the dissociation of gaseous Cr(PF₃)₃ into Cr(PF₃)₂ and PF₃ was studied in B2GP-PLYP-D3(BJ)//ωB97X-D3(BJ) (remark: not checked against measurements; a ground state's spin is unsure; spin-contaminated), where its bond cleavage energy at 0 K equals 1.22 eV. the gas-phase dissociation PMe2(NHMe) → PMe2 + NHMe was studied in B2GP-PLYP-D3(BJ)//ωB97X-D3(BJ) (remark: not checked against measurements), where its bond cleavage energy at 0 K equals 3.14 eV. the gas-phase dissociation SnCp(OH) → Sn(OH) + Cp was studied in r2SCAN-D4//ωB97X-D3(BJ) (remark: not checked against measurements), where its bond cleavage energy at 0 K equals 2.61 eV. Within ωB97M-V//ωB97X-D3(BJ), the gas-phase dissociation Mo(C2H4)(CO)5 → Mo(CO)5 + C2H4 (remark: not checked against measurements) is found to have a bond cleavage energy at 0 K of 1.18 eV. Within PBE0-D3(BJ)//ωB97X-D3(BJ), the reaction SiHCl(g) → SiH(g) + Cl(g) (remark: not checked against measurements) is found to have a bond cleavage energy at 0 K of 4.38 eV. Within B2GP-PLYP-D3(BJ)//ωB97X-D3(BJ), the reaction ReOCl₃(g) → ReCl₃(g) + O(g) (remark: not checked against measurements) is found to have a bond cleavage energy at 0 K of 6.60 eV. Within PBE0-D3(BJ)//ωB97X-D3(BJ), the gas-phase dissociation Ta(NtBu)Cl → TaCl + NtBu (remark: not checked against measurements; includes a large, rough spin-orbit shift; a ground state's spin is unsure) is found to have a bond cleavage energy at 0 K of 5.97 eV. the gas-phase dissociation Sb2 → Sb + Sb (parent molecule: diantimony) was studied in PBE0-D3(BJ)//ωB97X-D3(BJ) (remark: not checked against measurements), where its bond cleavage energy at 0 K equals 2.75 eV. Within PBE0-D3(BJ)//ωB97X-D3(BJ), the reaction SiF₂(OH)(g) → SiF(OH)(g) + F(g) (remark: not checked against measurements) is found to have a bond cleavage energy at 0 K of 4.52 eV. the gas-phase dissociation Ga(C5Me5)Me → Ga(C5Me5) + CH3 was studied in ωB97M-V//ωB97X-D3(BJ) (remark: not checked against measurements), where its bond cleavage energy at 0 K equals 0.35 eV. the reaction SiClBrI(g) → SiBrI(g) + Cl(g) was studied in ωB97M-V//ωB97X-D3(BJ) (remark: not checked against measurements), where its bond cleavage energy at 0 K equals 2.82 eV. Within B2GP-PLYP-D3(BJ)//ωB97X-D3(BJ), the gas-phase dissociation BCl2(NSi2H6) → BCl(NSi2H6) + Cl (remark: not checked against measurements) is found to have a bond cleavage energy at 0 K of 5.05 eV. the gas-phase dissociation HOCO → CO + OH (parent molecule: hydroxyformyl radical) was studied in B2GP-PLYP-D3(BJ)//ωB97X-D3(BJ) (remark: not checked against measurements), where its bond cleavage energy at 0 K equals 1.07 eV. the gas-phase dissociation IrF(NH2) → IrF + NH2 was studied in ωB97M-V//ωB97X-D3(BJ) (remark: not checked against measurements; includes a large, rough spin-orbit shift; a ground state's spin is unsure), where its bond cleavage energy at 0 K equals 3.62 eV. Within ωB97M-V//ωB97X-D3(BJ), the dissociation of gaseous In(OH)₂ into In(OH) and OH (remark: not checked against measurements) is found to have a bond cleavage energy at 0 K of 1.72 eV. Within PBE0-D3(BJ)//ωB97X-D3(BJ), the gas-phase dissociation Pd(allyl)H → Pd(allyl) + H (remark: not checked against measurements) is found to have a bond cleavage energy at 0 K of 2.66 eV. Within r2SCAN-D4//ωB97X-D3(BJ), the gas-phase dissociation Nb(vinyl)Cl4 → Nb(vinyl)Cl3 + Cl (remark: not checked against measurements) is found to have a bond cleavage energy at 0 K of 3.32 eV. Within PBE0-D3(BJ)//ωB97X-D3(BJ), the gas-phase dissociation InMe(CF3) → InMe + CF3 (remark: not checked against measurements) is found to have a bond cleavage energy at 0 K of 1.14 eV. the dissociation of gaseous Ni(CO)₂(N₂) into Ni(CO)₂ and N₂ was studied in PBE0-D3(BJ)//ωB97X-D3(BJ) (remark: not checked against measurements), where its bond cleavage energy at 0 K equals 0.64 eV. the reaction As(O)H(g) → AsO(g) + H(g) was studied in r2SCAN-D4//ωB97X-D3(BJ) (remark: not checked against measurements), where its bond cleavage energy at 0 K equals 2.43 eV. Within PBE0-D3(BJ)//ωB97X-D3(BJ), the reaction WCl₃Br(g) → WCl₃(g) + Br(g) (remark: not checked against measurements) is found to have a bond cleavage energy at 0 K of 3.25 eV. Within CCSD(T)//ωB97X-D3(BJ), the dissociation of gaseous CH₂FCHF into CH₂F and CHF (parent molecule: 1,2-difluoroethyl radical) (remark: not checked against measurements) is found to have a bond cleavage energy at 0 K of 3.69 eV. Within PBE0-D3(BJ)//ωB97X-D3(BJ), the gas-phase dissociation GaBr3(NHMe2) → GaBr2(NHMe2) + Br (remark: not checked against measurements) is found to have a bond cleavage energy at 0 K of 3.84 eV. Within PBE0-D3(BJ)//ωB97X-D3(BJ), the reaction MoH₂F(g) → MoH₂(g) + F(g) (remark: not checked against measurements) is found to have a bond cleavage energy at 0 K of 5.06 eV.